DFT results

According to PET-OMat-S (machine-learned potential), B3As2Sb (No. 44) (-2.4% biaxial strain parallel to (010)) has a mean atomic volume of 15 Å3/atom.
According to PET-OMat-S (machine-learned potential), AlCoPtTi (No. 216) (remark: not the ground state) has a G_Hill of 67.43 GPa, a Hill Young's modulus E_H of 178.9 GPa, an elastic stiffness constant C11 of 224.1 GPa, an elastic stiffness constant C12 of 146.3 GPa, an elastic stiffness constant C44 of 97.40 GPa and a polycrystalline Poisson's ratio ν (Hill average) of 0.327.